Calculated properties

Compound, Space group, System, Method, Remark, Result
amorphous SiO2 with a free OH coverage of 1.4 per nm², -, "reaction Si* + Hdmae(g) → Si(dmae)* + H* (on O) (dmae = 2-dimethylaminoethoxide) at a top Si atom (originally bonded to 4 O), A = 1.45 nm² per surface cell", rev-vdW-DF2//r2SCAN+rVV10, "not checked against measurements; one patch of a glass that a learned potential made; the site is in a strained three-membered ring; the surface is metastable, as it has a lower form", reaction energy of the ligand's uptake -2.77 eV
gas-phase reaction Ru(chd)(CO)3 → Ru(chd)(CO)2 + CO, -, "chd: 1,3-cyclohexadiene", a collision-limit estimate on CCSD(T)//PBE0-D3(BJ), not checked against measurements, log10 of an upper bound on the high-pressure rate constant in s⁻¹ at 200 °C 0.6; log10 of an upper bound on the high-pressure rate constant in s⁻¹ at 300 °C 3.7; log10 of an upper bound on the high-pressure rate constant in s⁻¹ at 400 °C 5.9
tetragonal TiAlN2, "I41/amd, tetragonal", "Au(i) center, alloy with ordered site occupancies", PBEsol on r2SCAN geometries, not checked against measurements, Au defect formation energy (reference: elemental bulk Au) 11.69 eV
an isolated pair of neutral Te and Cs atoms, -, "lowest electronic state found, spin-unrestricted", scalar-relativistic Hartree-Fock, unlike r2SCAN's, twice the total spin projection (2S_z) at 0.6 Å 3
cubic Si, "Fd-3m, cubic", "Fe interstitial at the 30° Shockley partial dislocation, Burgers vector 1/6⟨112⟩, line along ⟨110⟩, glide plane (111), core structure: glide set, with its core atoms paired along the line, one defect per 15.4 Å of line", r2SCAN meta-GGA, this method missed its lab check; for the charge and state that HSE06 prefers, "Eb to the dislocation (Eb > 0 attractive), EF − E_VBM = 0.14 eV 0.26 eV; Eb to the dislocation (Eb > 0 attractive), EF − E_VBM = 0.73 eV 0.27 eV"
dissociation of adsorbed CH3C(CH)NH into CH3C(CH)N* and H* on Si-terminated CoSi2(111), -, -, rev-vdW-DF2, not checked against measurements, ΔE_rxn (species adsorbed separately) 0.30 eV
HfO2-on-GaAs heterostructure with (110) substrate orientation, -, Hf atom (bonded to 6 O at 2.03 to 2.33 Å and 1 As at 2.82 Å; 1.7 Å into the amorphous HfO2 from the interface) in a stack, r2SCAN ΔSCF on HSE06 geometries, atoms' shifts narrowly missed their lab check; one small model of the interface; the frozen core made Hf's shifts 21% too large in test molecules, hafnium 4f binding energy minus its average over the interior of the amorphous HfO2 layer -0.36 eV
intermediate in the aqueous cleavage of the Sn-O bond of Sn(CH3)(OH)2-OSn(OH)2CH3 (a cluster model of a tin-oxo resist) by H2SO4, -, "3 further explicit waters, etchant at 1 mol/L, its parts already together, a path on which the metal first binds the new group; at this point: with the bond whole and a new group other than water on the metal", B3LYP-D4/C-PCM, -, r(Sn–O_leaving) 2.170 Å
gaseous CHCCHO, -, 10 Pa in 100 Pa N2, unimolecular rate theory on r2SCAN-D4//PBE0-D3(BJ), the same calculation in ωB97M-V missed its lab check on main-group rates; faster routes may be missing, "common logarithm of the upper bound to the total one-step unimolecular thermal decomposition rate in s⁻¹ at 100 °C -30.1; common logarithm of the upper bound to the total one-step unimolecular thermal decomposition rate in s⁻¹ at 200 °C -20.7; common logarithm of the upper bound to the total one-step unimolecular thermal decomposition rate in s⁻¹ at 300 °C -14.6; common logarithm of the upper bound to the total one-step unimolecular thermal decomposition rate in s⁻¹ at 400 °C -10.4; T(k_tot,upper = 0.01 s⁻¹) for one-step unimolecular decomposition 785 °C"
clean (0001) facet of Ru, -, "dicarbonyl(methylcyclopentadienyl)(nitrosyl)molybdenum adsorbed, at a gas pressure of 10 Pa, in a 1.01 nm² simulation cell", transition-state theory on rev-vdW-DF2//r2SCAN+rVV10, this method missed its lab check on desorption, "log10 of the equilibrium fractional coverage of the molecular (non-dissociated) precursor state at 250 °C, ignoring its reactions 0.0"
polar orthorhombic HfO2 (space group 29) with cation-site Al at 12.5% and compensating O vacancies on 3.12% of the O sublattice, -, "biaxially strained (0%) (001) film, one Hf28Al4O62 special quasi-random supercell, monodomain state, direction 1 the long axis and direction 3 the polar axis, with P measured from fluorite", r2SCAN meta-GGA, not checked against measurements; a more distorted form of the stress-free polar phase is lower, piezoelectric stress constant e33 -2.39 C/m2; piezoelectric stress constant e31 -2.37 C/m2; piezoelectric stress constant e32 -1.35 C/m2; piezoelectric stress constant e15 -0.08 C/m2; piezoelectric stress constant e24 0.46 C/m2
pristine RuAl(110), -, "O atom (bonded to C and Si, and to Al of the surface; one of 2 alike) of intact adsorbed Si(OEt)4, adsorption density 1.00 nm⁻²", PBEsol ΔSCF on r2SCAN+rVV10 geometries, "its lab check passed, but had no case like this; at best metastable, as a reacted form is lower", "binding energy of the O 1s photoemission line (zero at the Fermi level, calibrated using one measured line) 531.62 eV"
LaPdSn2, Cmcm, "r2SCAN structure, axes a < c < b", DFT (PBEsol), -, "resistivity–mean free path product for transport along a, constant-λ approximation 16.4 ×10⁻¹⁶ Ω m²; b-axis ρ₀λ figure of merit in the constant-mean-free-path approximation 30.9 ×10⁻¹⁶ Ω m²; resistivity–mean free path product for transport along c, constant-λ approximation 15.0 ×10⁻¹⁶ Ω m²; product of bulk resistivity and electron mean free path ρ0λ (constant λ, conductivity averaged over directions) 18.8 ×10⁻¹⁶ Ω m²"
N on O's site in amorphous In-Ga-Zn oxide (In:Ga:Zn = 1:4:1), -, "at an O site originally bonded to Ga at 1.85 Å, Ga at 1.91 Å, Ga at 2.01 Å, Fermi level at the conduction band minimum, against ½N2 and ½O2", r2SCAN meta-GGA, "a learned potential made the glass; not checked against measurements, and a related check on crystals missed; a single hole may be bound too weakly; one site in one model", defect formation energy E^f[X^q] for q = 0 4.32 eV
BN, F-43m, "C on N's site, charge -1", HSE06 hybrid DFT, -, d_C–B (4 nearest B) 1.55 Å; radial force constant kr between C and each of its 4 nearest B neighbours 17.6 eV/Å²
L12 Al3Sc, -, P(Sc) center, RPBE, not checked against measurements, lowest principal elastic dipole moment (positive sign: defect expands the lattice) -0.3 eV; median of the three elastic dipole tensor eigenvalues (positive when the crystal tends to expand) 3.5 eV; maximum eigenvalue of the elastic dipole tensor Pij (positive = expansive) 3.5 eV